Calculated properties

Within DFT-PBEsol, the (1 1 0) surface of tetragonal NiAgCu2 (space group P4mm, tetragonal) (7.6 Å film) is found to have a surface energy γ of 1.65 J/m2.
Within PW91, a neutral I_i center in monoclinic LiPbOI (space group C2/m, monoclinic) (24-atom cell) is found to have a total spin magnetic moment of the cell of 1 μ_B and a highest spin moment of any atom of 0.341 μ_B.
The (11-20) surface of PbCdTe2 (space group R-3m) (8.7 Å film) was studied in DFT (LDA), where its surface energy γ equals 0.38 J/m2.
Within rev-vdW-DF2, a Sn_Sb center (site 3 of 3) in trigonal GeBiSb3Te7 (space group P3m1, trigonal) (1 in 9) is found to have an a of 4.314 Å, a unit cell dimension c of 23.69 Å, a doped-site bond distance d_avg, averaged over the 6 nearest neighbours of 3.140 Å and a change in cell volume per atom of -0.283 %.
monoclinic InGaAl2O6 (space group Cm, monoclinic) was studied in vdW-DF2, where its calculated widest gap in the density of states around E_F equals 2.583 eV and its calculated energy separation between the highest filled and lowest empty states equals 2.583 eV.
Within PW91, hexagonal NbMoN2 (space group P-6m2, hexagonal) is found to have a near-Fermi-level density of states (DOS, window half-width ≈ 0.2 eV) of 0.440 states/eV per atom and a mean Fermi speed of 4.009 10⁵ m/s.
Within r2SCAN+rVV10, a Mn_Ga center (site 2 of 2) in trigonal YGa2N3 (space group P3m1, trigonal) (1 in 8) is found to have a substitutional energy of 0.88 eV.
Within HSEsol, a nanosheet of ordered HfSe0.25S1.75 (remark: doubtful: it includes the strain energy of another functional's geometry) is found to have a mixing energy relative to isostructural HfSe2 and HfS2 sheets of 0.293 meV per atom.
Mg2SiGeO6 (space group Cm) was studied in DFT-PBE, where its average electron effective mass equals 0.37 m_e.
The (11-20) surface of rhombohedral ordered Cd0.5Zn0.5O (space group R3m, rhombohedral) (8.4 Å film) was studied in DFT-PBE (remark: doubtful: it includes the strain energy of another functional's geometry), where its surface energy γ equals 0.62 J/m2.
Within DFT-PBE, the (1 0 1) surface of tetragonal CaCo2As2 (space group I4/mmm, tetragonal) (11.2 Å film) is found to have a net magnetic moment μ of 0.08 μB/atom.
Within DFT-PBE, a neutral Ge_Sn center (site 2 of 2) in trigonal SnGe2 (space group P3m1, trigonal) (24-atom cell) is found to have a near-Fermi-level density of states (DOS, window half-width ≈ 0.4 eV) of 0.102 states/eV per atom.
Within AM05, Nb substituting for Ta in Ti2TaAlC2 (space group P63mc) (25% Nb) is found to have a near-Fermi-level density of states (DOS, window half-width ≈ 0.4 eV) of 0.324 states/eV per atom.
A Ga_Sn center (next to 1 Ge and 3 Si) in rhombohedral ordered Sn0.5Ge0.25Si0.25 (space group R3m, rhombohedral) (1 in 14) was studied in DFT-PBEsol, where its a equals 4.244 Å, its unit cell dimension c equals 20.89 Å, its doped-site bond distance d_avg, averaged over the 4 nearest neighbours equals 2.459 Å and its change in cell volume per atom equals -2.111 %.
Within r2SCAN+D3(BJ), a nanosheet of trigonal GeSSe (space group P3m1, trigonal) (3 layers) (remark: doubtful) is found to have a work function of 6.30 eV.
tetragonal ordered Al0.5Ga0.5Sb (space group P-4m2, tetragonal) was studied in DFT (LDA), where its bulk modulus equals 56 GPa.